With hybrid DFT (HSE06), we obtain for Ir_Al in α-aluminum(III) oxide (charge +3, spin 3/2, about C3 symmetry, nucleus: O with 1 Ir at 1.87 Å and 3 Al at 1.93 to 2.12 Å, 1.87 Å from the atom with the most spin, mean of 3 alike) a PAW-sphere p spin population of the atom of 0.237 electrons.
With hybrid DFT (HSE06), we obtain for Mo_Zr in monoclinic zirconium(IV) oxide (charge -1, spin 3/2, about C1 symmetry, nucleus: O with 2 Zr at 2.04 to 2.12 Å and 1 Mo at 2.12 Å, 2.12 Å from the atom with the most spin) a PAW-sphere p spin population of the atom of 0.010 electrons.
Calculations on the (La_Hf–H_i) defect complex in hafnium(IV) oxide (HfO2) (space group Pca21) (charge -1, spin 1/2, about C1 symmetry, nucleus: O with 4 Hf at 2.13 to 2.23 Å and 1 H at 2.30 Å, 2.3 Å from the atom with the most spin) with hybrid DFT (HSE06) (remark: this charge is never the stable one; the electron may be partly the host's own) yield a PAW-sphere p spin population of the atom of 0.028 electrons.